{"compound": "CuHfP2", "space_group": "P4/nmm", "system": "(100) surface, 10.6 Å film", "method": "hybrid DFT (HSE06)", "calculated band gap [eV]": 0.00}
{"compound": "NbRh", "space_group": "P4/mmm", "method": "HSE12s+SOC", "calculated band gap [eV]": 0.00, "expt.": "band gap = 0 eV (L1_0, a metal, no gap)"}
{"compound": "D022 VPt3", "space_group": "I4/mmm", "method": "optB88-vdW", "calculated band gap [eV]": 0.00}
{"compound": "CaIr2RhAl4 (10-10) surface", "space_group": "R-3m", "system": "3.6-Å-thick slab", "method": "DFT (PBEsol)", "calculated band gap [eV]": 0.00}
{"compound": "CoCl3", "space_group": "C2/m", "system": "atomically thin sheet, 3 ML", "method": "rVV10", "calculated band gap [eV]": 0.99}
{"compound": "SiGeC2", "space_group": "Cm", "method": "hybrid DFT (HSE06)", "calculated band gap [eV]": 3.04}
{"compound": "SrCuRhSb2 (100) surface", "space_group": "P4/nmm", "system": "4.5-Å-thick slab", "method": "DFT (r2SCAN)", "calculated band gap [eV]": 0.00}
{"compound": "RbBiF6", "space_group": "R-3", "system": "(11-20) surface, 3.9 Å film", "method": "DFT (r2SCAN)", "calculated band gap [eV]": 4.24}
{"compound": "Hf3GaO", "space_group": "Cmcm", "method": "SOGGA", "calculated band gap [eV]": 0.00}
{"compound": "Ti4Mo3", "system": "(10-11) thin film, approximately 11 Å thick, {433} in cubic notation, with tantalum replacing the outermost titanium", "method": "HSEsol", "calculated band gap [eV]": 0.00}
{"compound": "Ti2MoAl3", "system": "(100) film, about 8 Å thick (on the ordered crystal's own axes), with Si for the outermost Al", "method": "DFT (PBEsol)", "calculated band gap [eV]": 0.00}
{"compound": "PtCu2", "system": "(001) thin film, roughly 11 Å in thickness, outermost Cu sites occupied by Ni", "method": "hybrid DFT (HSE06)", "calculated band gap [eV]": 0.00}